compound	symmetry	case	method	remark	computed band gap [eV]	lab value
monoclinic BiAg$_2$SbO$_4$	C2, no. 5	-	DFT (LDA)	doubtful: it relaxed to a cell whose proportions differ from the given one's by over 8%	0.4	-
ScZr2As	Cmcm	-	r²SCAN+SOC	-	0.0	-
A15 trimolybdenum silicide	Pm-3n, no. 223	-	rMS-RPBEl	-	0.0	band gap = 0 eV (a metal, no gap)
Sr2Ni2SnSi3	Cm	-1.5% uniaxial strain along [100]	SG4	-	0.0	-
monoclinic PbSr$_2$O$_2$S$_2$	C2/m, no. 12	-	DFT-HSE06	-	2.2	-
monoclinic Ir$_7$Al$_3$ intermetallic	C2/m, no. 12	(010) plane strained biaxially by +2%	DFT-r2SCAN	-	0.0	-
orthorhombic indium sulfide In$_3$S$_4$	Cmmm, no. 65	-	r²SCAN-L	-	0.0	-
cubic Cr$_3$Sn intermetallic	Pm-3n, no. 223	constrained to the Mo$_3$Sn lattice	WC	-	0.0	-
CoI$_2$ (cobalt diiodide)	-	two-dimensional (2D) nanosheet	DFT-HSE06	-	2.7	-
rhombohedral TiSeHBr	R3m, no. 160	constrained to the HfSeHBr lattice	HSE06+D3(BJ)	-	1.7	-
tetragonal Zr$_2$Pr$_2$O$_5$S$_2$	I4/mmm, no. 139	at 7.5 gigapascals	DFT-PBEsol	-	0.0	-
rhombohedral CoCu$_2$Ti$_4$ intermetallic	R-3m, no. 166	constrained to the CoCu$_2$Al$_4$ lattice	HISS	-	0.0	-